DFT (r2SCAN) gives Cs2PdClF3 (space group Amm2) a bandgap (r2SCAN, SOC not included) of 2.22 eV.
hybrid DFT (HSE06) gives Zn2MnV3O8 (space group C2/m) a calculated energy gap of 2.0 eV.
DFT (r2SCAN) predicts that Ni3Cu2Ge2 (space group R-3m) has a reflectance at 450 nm of 44 %, a reflectance at 550 nm of 52 %, a reflectance at 633 nm of 50 % and a reflectance at 650 nm of 50 %.
r2SCAN+rVV10 predicts that CuC3N3H4Cl (space group P-1) has a 1s-projected electron count per H site in the occupied bands of 0.6, a barycentre of the filled part of the H 1s band referenced to the valence band edge Ev of -7.71 eV, a 3p-projected electron count per Cl site in the occupied bands of 5.7 and a barycentre of the filled part of the Cl 3p band referenced to the valence band edge Ev of -3.58 eV.